Q: What does r2SCAN meta-GGA give for the (111) surface plane of vacancy-ordered double perovskite cesium hexachlorotungstate(IV) (Fm-3m) (thickness t = 6.1 Å) (remark: doubtful: it includes the strain energy of another functional's geometry)?
A: The surface energy per unit area is 0.09 J/m^2.

Q: What does PBE+D3(BJ) give for a sheet of TlGaSeTe (R3m) (1 layer) (remark: doubtful)?
A: The E_vac − E_VBM is 6.11 eV.

Q: What does HSE06@PBE give for a 2D sheet of diarsenic triselenide (C2/m) (2-layer-thick film)?
A: The calculated band gap is 1.23 eV.
In experiments on bulk As2Se3 (amorphous), the optical gap is 1.7 eV (optical absorption edge).

Task: estimate the PBE+D3(BJ) result for the (11-20) surface plane of ordered CdS0.6Se0.4 (R3m) (thickness t = 8.5 Å).
Answer: calculated band gap 1.71 eV

Q: What does DFT (PBE) give for the (110) surface plane of half-Heusler LiInSn (thickness t = 7.1 Å) (remark: doubtful: it includes the strain energy of another functional's geometry)?
A: The surface energy per unit area is 0.50 J/m^2.

Q: What does MACE-MPA-0+D3(BJ) (machine-learned potential) give for Li4SrN2 (I41/amd)?
A: The V/N is 13.2 A^3/atom.

Task: estimate the HSE06@PBE result for the (010) surface plane of ordered Hf0.5Zr0.5O2 (P21/m) (thickness t = 7.1 Å).
Answer: E_vac − E_VBM 7.01 eV

Task: estimate the MACE-MPA-0 (machine-learned potential) result for a neutral lithium-on-silver antisite defect (Li_{Ag}) in Li3Ag (Fm-3m) (in the silver-rich limit, using a cell of 32 atoms).
Answer: ΔE_f 0.92 eV

Task: estimate the DFT-LDA result for the (110) surface of rock-salt ZrN (Fm-3m) (6.4 Å film).
Answer: density of states N(E) averaged over approximately E_F ± 0.2 eV 0.461 states/eV per atom

Task: estimate the DFT (PBEsol) result for a sulfur-on-carbon substitution (S_{C}) (next to 3 Ti and 3 V) in Ti3VC2N2 (R3m) (S doping level: 25%).
Answer: density of states N(E) averaged over approximately E_F ± 0.4 eV 0.456 states/eV per atom

Task: estimate the DFT (PBE) result for a neutral Ga vacancy in YIn2GaN4 (Cm) (32-atom cell).
Answer: net spin magnetization integrated over the cell 3 Bohr magnetons and highest spin moment of any atom 0.535 Bohr magnetons

Task: estimate the DFT (PBE) result for a neutral oxygen vacancy (Vac_{O}) (4-fold site) in beta-manganese(II) pyrovanadate (33 atoms per supercell).
Answer: maximum host-atom displacement 0.567 Å